DFT results

Task: estimate the GGA-PBEsol result for monoclinic potassium pentaselenide (K2Se5) (space group No. 12).
Answer: average volume per atom 28 Å3/atom

Task: estimate the GGA-PBEsol result for rhombohedral Ni2Se3 (space group No. 167).
Answer: average volume per atom 17 Å3/atom

Task: estimate the GGA-PBEsol result for Mo2AlC (space group R3m).
Answer: average volume per atom 13 Å3/atom

Q: What does r²SCAN give for orthorhombic Rh5RuMoTa (space group No. 38)?
A: The average volume per atom is 14 Å3/atom.